First-principles data

## Si(001)-2×1 with H termination, neutral Sn atom on Si's site, periodic cell with a 2.36 nm² cross section
r2SCAN+rVV10 results
Hirshfeld charge of the Sn atom (in the sixth atomic layer): 0.08 e
Hirshfeld charge of the Sn atom (in the ninth atomic layer): 0.08 e

## aqueous cleavage of the Ti-N bond of Ti(NH2)3-NHTi(NH2)3 (a cluster model of a nitrogen-rich nitride of Ti) by OH⁻, with 3 extra water molecules treated explicitly, 1 mol L⁻¹ etchant, via hydrolysis
ωB97M-V/SMD//B3LYP-D4 results
remark: this method missed its lab check; includes the metal's uptake of water; the metal may hold too few waters; forms with a further bridge, which can be much lower, were left out
electronic energy of the reactant complex relative to the separated reactants: -428.0 kJ/mol
electronic energy of the transition state relative to the separated reactants (Ti-N breaks): -400.9 kJ/mol
electronic energy of the product complex relative to the separated reactants: -415.7 kJ/mol

## diamond cubic Si (Fd-3m), C(i)–Pt(Si) center, charge -1, spin 1/2, about Cs symmetry, nucleus: Si with 4 Si at 2.33 to 2.37 Å, 3.29 Å from the atom with the most spin, mean of 2 alike
PBEsol on HSE06 geometries results
remark: another electronic state than HSE06's
net spin on the atom (in its Voronoi cell): 0.007 electrons

## the reaction SiH(CH3)2* → SiHCH3* + CH3* on Ni(111)
r2SCAN+rVV10//rev-vdW-DF2 results
remark: the same calculation in rev-vdW-DF2 missed its lab check
activation barrier from the adsorbed reactant: 0.62 eV

## CF3CO(ads) → CF3(ads) + CO(ads) on O-covered Rh(111), initial O coverage 6.0 atoms nm⁻², simulation cell of 1.01 nm² in the surface plane
RPBE//rev-vdW-DF2 results
remark: not checked against measurements
reaction energy (each species adsorbed separately): -0.98 eV

## one Al atom on free-standing pristine graphene, at 2% biaxial tension
rev-vdW-DF2 on r2SCAN+rVV10 geometries results
remark: not checked against measurements
barrier to pass through the sheet from where it lands: 8.42 eV

## single Cu adatom on one layer of pseudomorphic Nb on W(110)
DFT-PBEsol results
remark: not checked against measurements; the added element's arrangement is assumed
hopping diffusion barrier in the easiest direction: 0.262 eV

## Ru(0001), with a quarter layer of O in hcp hollows (2×2), surface Ru atom (bonded to 9 Ru, and to Cl of the adsorbate; 1.2 Å below the adsorbate-free surface's top heavy atom) beside intact adsorbed HCl, coverage 0.99 per nm²
r2SCAN ΔSCF on r2SCAN+rVV10 geometries results
remark: at best metastable, as a reacted form is lower
core-level Ru 3d5/2 binding energy (from the Fermi level, calibrated to one measured line): 279.60 eV
core-level Ru 3d5/2 binding-energy shift (relative to the substrate's own line): -0.39 eV
initial-state part of the Ru 3d5/2 shift (relative to the substrate's own line): -0.36 eV
final-state (screening) part of the Ru 3d5/2 shift (relative to the substrate's own line): -0.03 eV

## gas-phase dissociation MoCp(CO)(NO)⁺ → MoCp(NO) + CO⁺
ωB97M-V//ωB97X-D3(BJ) results
remark: not checked against measurements; the double hybrid and the other functionals disagree; a ground state's spin is unsure; spin-contaminated
dissociation energy at 0 K: 9.20 eV

## pyrrole adsorbed on amorphous Al2O3 with 7.2 OH per nm², molecular adsorption, coverage 0.90 nm⁻²
RPBE-D3//r2SCAN+rVV10 results
remark: not checked against measurements; one small patch, and a learned potential made the glass; the surface is metastable, as it has a lower form; a bond of the surface opens
adsorption energy (negative if bound): -0.96 eV

## In(SiH3)2 → In(SiH3) + SiH3 (gas phase)
PBE0-D3(BJ)//ωB97X-D3(BJ) results
remark: not checked against measurements
bond dissociation energy at 0 K: 1.30 eV

## Pt(111) slab, initially bare, with Br surface coverage of 3.7 atoms per square nanometre, reaction HBr(g) → Br(surface) + 1/2 H2(g), lateral cell area of 0.80 nm²
RPBE//r2SCAN+rVV10 results
remark: r2SCAN+rVV10 missed its lab check; r2SCAN+rVV10's magnetism here may be an artefact
mean reaction energy (from zero up to this coverage): -0.37 eV

## gaseous SiH2(OH2), name: aquadihydridosilicon
ωB97M-V//ωB97X-D3(BJ) results
Si 3p share of the orbital emptied by vertical ionization: 62 %
Si 3s share of the orbital emptied by vertical ionization: 24 %
H 1s share of the orbital emptied by vertical ionization: 12 %
root-mean-square radius of the orbital emptied by vertical ionization: 1.6 Å

## amorphous In-Ga-Zn-O (In:Ga:Zn = 1:4:1), In atom (bonded to 5 O; 3.26 Å from the defect) at interstitial H (charge -1; as H on metal; nearest metals Ga at 1.6 Å, Ga at 2.9 Å, Ga at 3.1 Å, In at 3.2 Å and In at 3.2 Å)
LAK on r2SCAN geometries results
remark: such values missed their lab check, which had only other elements; a learned potential made the glass; usually not the lowest form at this charge; includes a lasting rearrangement of the glass
quadrupole coupling C_Q of ¹¹⁵In: 148 MHz

## ABC-type thermal ALD of RhAl on Al/Rh-terminated RhAl(110) (A = [RhCl(CO)2]2, B = AlCl3, C = H2), doses: 10 Pa for 2 s then 100 Pa for 10 s then 100 Pa for 10 s, with 5 s purges
a mean-field microkinetic model on r2SCAN+rVV10//rev-vdW-DF2 (worse than guessing on published processes) results
remark: this model missed its lab check; growth from the precursor alone may be false; the model has no sink for the precursor's carbon, so any that stays limits growth; no sign that the precursor is stable
highest temperature of the ALD window (scanned from 50 to 400 °C): 275 °C

## isolated system of one neutral hydrogen atom and one neutral indium atom, lowest-energy spin-unrestricted solution found
scalar-relativistic r2SCAN results
net number of unpaired spins (0.05 Å apart): 2
net number of unpaired spins (0.07 Å apart): 2
net number of unpaired spins (0.1 Å apart): 2
net number of unpaired spins (0.125 Å apart): 2
net number of unpaired spins (0.15 Å apart): 2
net number of unpaired spins (0.2 Å apart): 2

## adsorbed SiH2I2 on a bare monoclinic ZrO2 (-111) surface, molecular adsorption, coverage 0.75 nm⁻²
r2SCAN+rVV10 results
remark: partly dissociated, with a bond stretched by over 18%; at best metastable, as a reacted form is lower in r2SCAN+rVV10
deformation energy of the surface: 1.75 eV
deformation energy of the adsorbate: 2.79 eV
interaction energy of the deformed adsorbate and surface: -6.49 eV
nonlocal dispersion term of the adsorption energy: -0.57 eV
zero-point energy change on adsorption: 0.05 eV
highest harmonic wavenumber of the adsorbate: 2310 cm-1

## bare TiN(100), reaction [C4H7O]* + Ru(chd)(CO)3 → [C4H7O]Ru(chd)(CO)2* + CO (Ru(chd)(CO)3 = tricarbonyl(1,3-cyclohexadiene)ruthenium) at a full inhibitor layer of butanal (bound by butanal → C4H7O* + ½ H2; 5.6 per nm²), less one molecule per cell,, 1.78 nm² cell
r2SCAN+rVV10 results
Bader charge of the reacting O atom at the transition state: -1.24 e
Bader charge of the reacting Ru atom at the transition state: 0.84 e
Bader charge of the reacting C atom at the transition state: 1.11 e

## W-doped SnO2 (P42/mnm, 3.12% of Sn sites substituted, 8.6×10²⁰ cm⁻³), periodic charge-neutral doping, pristine r2SCAN lattice constants, SOC not included
TASK on r2SCAN geometries results
remark: not checked against measurements; dopant states pin the Fermi level, so the carrier count is an estimate
share of the conduction band edge on W: 1.0 %
spin splitting of the conduction band edge (minority minus majority): 0.011 eV

## amorphous HfO2 with 6.7 OH per nm², (cyclopentadienyl)tris(dimethylamido)hafnium adsorbed on a full inhibitor layer of ethanethiol (bound by EtSH + OH* → C2H5S* + H2O; 3.3 per nm²), 1.19 nm² cell
ωB97M-V//r2SCAN+rVV10 results
remark: not checked against measurements; one patch of a glass that a learned potential made
molecular adsorption energy (negative if bound): -1.04 eV

## the aqueous equilibrium [MoO3(OH)]⁻ + C2H5NO2 ⇌ [MoO3(C2H4NO2)(H2O)]⁻, ligand, in any protonation state: glycinate
ωB97M-V/SMD//B3LYP-D4 with 12 explicit outer waters results
remark: not checked against measurements, and ωB97M-V/SMD's mean absolute error on binding constants is 1.8 log units
log10 of the equilibrium constant at 25 °C: 1.1
standard Gibbs energy of reaction at 25 °C: -6.4 kJ/mol

## a-InGaZnO4 (cooling rate 270 K/ps), O atom (bonded to 4 In; 3.51 Å from the defect) at an O vacancy (charge 0; the missing O was bonded to 3 In and 1 Ga; nearest metals In at 1.5 Å, In at 2.1 Å, In at 2.4 Å, Ga at 2.8 Å and In at 3.7 Å)
DFT (r2SCAN) results
remark: not checked against measurements; a learned potential made the glass; with the core hole its sign may differ
initial-state O 1s binding-energy shift (relative to its element's mean in the defect-free film): 0.06 eV
initial-state O 1s binding-energy shift (relative to the same atom without the defect): 0.04 eV

## wurtzite Al0.67Sc0.33N with B on 8.33% of the cation sites, (0001) film at +1% biaxial strain, one quasi-random Al28Sc16B4N48 cell
r2SCAN+rVV10 results
volume per cation site: 22.59 Å³
c/a ratio: 1.481
mean internal parameter u: 0.4081
mean in-plane stress (positive if tensile): 2.8 GPa

## OH-terminated α-cristobalite SiO2(101), 4.9 single SiOH/nm², reaction O-Hf(C5H5)(NMe2)2* + NH3 → O-Hf(C5H5)(NH2)(NMe2)* + HNMe2 (co-reactant's ligand exchange; following O-H* + HfCp(NMe2)3 → O-Hf(C5H5)(NMe2)2* + HNMe2; the grafted Hf is bonded to one O of the surface), 1.63 nm² slab cell
r2SCAN+rVV10 results
Bader charge of the reacting Hf atom at the transition state: 2.48 e
Bader charge of the reacting H atom at the transition state: 0.49 e